A periodically ordered alloy containing 1 Mn_In per 8 In lattice sites in indium phosphide (InP) in F-43m (F-43m In$_7$MnP$_8$ cell, zero net charge, [111] tensile loading, transverse and shear stresses relaxed) was studied in r2SCAN, where its total magnetization per 16-atom cell under 0% tensile strain equals 4 μB, its total magnetization per 16-atom cell under 1% tensile strain equals 4 μB, its total magnetization per 16-atom cell under 2.5% tensile strain equals 4 μB, its total magnetization per 16-atom cell under 5% tensile strain equals 4.01 μB, its total magnetization per 16-atom cell under 7.5% tensile strain equals 4.04 μB and its total magnetization per 16-atom cell under 10% tensile strain equals 4.08 μB.